Calculated properties

Q: What does MACE-MPA-0+D3(BJ) (machine-learned potential) give for ordered Ga0.625Al0.375Te0.375Se0.625 (P3m1, no. 156)?
A: The bulk modulus is 33 GPa.

Task: estimate the GGA-PBEsol result for VMo5 (Cmmm, no. 65).
Answer: bulk modulus 268 GPa

Task: estimate the DFT-LDA result for TiPdPb (F-43m, no. 216).
Answer: bulk modulus 133 GPa

Task: estimate the GGA-PBEsol result for sodium hexafluorozirconate (P-31m, no. 162).
Answer: bulk modulus 44 GPa

Task: estimate the PET-OMat-S (machine-learned potential) result for SmAuO3 (Pm-3m, no. 221).
Answer: bulk modulus 144 GPa

Q: What does PET-MAD-S 1.6 (machine-learned potential) give for Hf2RhAu3 (P4mm, no. 99)?
A: The bulk modulus is 157 GPa.

Task: estimate the MACE-MPA-0 (machine-learned potential) result for Sc2PdGa2 (Amm2, no. 38).
Answer: bulk modulus 83 GPa

Task: estimate the r2SCAN meta-GGA result for Rb3SiTe3 (C2/m, no. 12).
Answer: bulk modulus 15 GPa

Q: What does PET-MAD-S 1.6 (machine-learned potential) give for Ga5N3PAs (Imm2, no. 44)?
A: The bulk modulus is 128 GPa.

Q: What does r2SCAN meta-GGA give for ordered Cd0.25Zn0.75S0.5Se0.5 (Pmm2, no. 25)?
A: The bulk modulus is 67 GPa.

Task: estimate the PET-OMat-S (machine-learned potential) result for Y2Pd2O5 (P4_2/m, no. 84).
Answer: bulk modulus 136 GPa

Q: What does BEEF-vdW give for Mg2InN (R-3m)?
A: The bulk modulus is 59 GPa.

Task: estimate the PET-OMAD-S (machine-learned potential) result for TiHgS2 (R-3m).
Answer: bulk modulus 37 GPa

Q: What does GGA-PBEsol give for Ir7Zn (Fm-3m, no. 225)?
A: The bulk modulus is 348 GPa.

Task: estimate the SevenNet-l3i5 (machine-learned potential) result for FePdF6 (R-3, no. 148).
Answer: bulk modulus 18 GPa

Q: What does r2SCAN meta-GGA give for Re7Fe (Fm-3m, no. 225) (remark: doubtful)?
A: The bulk modulus is 346 GPa.

Task: estimate the SevenNet-l3i5 (machine-learned potential) result for MoRh5 (Cmmm, no. 65).
Answer: bulk modulus 251 GPa

Task: estimate the PET-MAD-S 1.6 (machine-learned potential) result for Hg2CdSTe2 (I-4m2, no. 119) (in the Hg2ZnSTe2 lattice).
Answer: bulk modulus 61 GPa

Task: estimate the MACE-MPA-0 (machine-learned potential) result for In5AlP3Sb3 (P3m1, no. 156).
Answer: bulk modulus 51 GPa

Q: What does GGA-PBEsol give for La3In2Ga (P-3m1, no. 164)?
A: The bulk modulus is 55 GPa.

Q: What does MACE-MPA-0 (machine-learned potential) give for Zr2Pd7 (C2/m, no. 12)?
A: The bulk modulus is 160 GPa.

Task: estimate the PET-OMat-S (machine-learned potential) result for RbKLiAs (P21/m).
Answer: bulk modulus 15 GPa

Q: What does vdW-DF-C09 give for TaMoNiAl (F-43m)?
A: The bulk modulus is 210 GPa.

Task: estimate the PET-OMat-S (machine-learned potential) result for MnFe5 (Amm2, no. 38).
Answer: bulk modulus 213 GPa